DD-PBE0 predicts that O_i in amorphous In2O3 (at a site where it rests at charge 0 as a peroxide ion, with O bonded to In at 2.20 Å, In at 2.49 Å, In at 2.58 Å, In at 2.65 Å, and O bonded to In at 2.21 Å, In at 2.27 Å, In at 2.31 Å) (remark: a learned potential made the glass; not checked against measurements, and a related check on crystals missed; one site in one model) has a (-2/0) defect level below the bottom of the conduction band of 0.80 eV and a (-2/0) defect level above the top of the valence band of 1.74 eV.
HSE06 hybrid DFT gives interstitial O in amorphous In-Ga-O with an In/Ga atomic ratio of 1/5 (at a site where it rests at charge 0 as a peroxide ion, with O bonded to Ga at 1.86 Å, Ga at 2.35 Å, and O bonded to Ga at 2.04 Å, Ga at 2.19 Å, In at 2.32 Å) (remark: a learned potential made the glass; not checked against measurements, and a related check on crystals missed; a single hole may be bound too weakly; one site in one model; includes a lasting rearrangement of the glass) a (-1/0) defect level below the bottom of the conduction band of 0.92 eV, a (-2/-1) defect level below the bottom of the conduction band of 1.81 eV, a (-1/0) defect level above the top of the valence band of 2.34 eV and a (-2/-1) defect level above the top of the valence band of 1.45 eV.